transition-state theory on HSE06-D3(BJ)//r2SCAN+rVV10 with a CCSD(T) cluster correction gives the etch step (*O)3SiF + HF(g) + NH3(g) → (*O)2SiF2 + *OH + NH3(g) (HF breaking the Si-O back bond, with NH3 as the proton's relay; once the site has reacted with 1 HF) on bare α-quartz SiO2(0001), closed by siloxane bridges (1.44 nm² cell) (remark: r2SCAN+rVV10 missed its lab check on barriers; the products lie above the transition state) a log10 of the rate constant of crossing the barrier in s⁻¹ (from the adsorbed state, 25 °C) of 5.6, a log10 of the rate constant of crossing the barrier in s⁻¹ (from the adsorbed state, 250 °C) of 7.9 and a log10 of the rate constant of crossing the barrier in s⁻¹ (from the adsorbed state, 600 °C) of 9.1.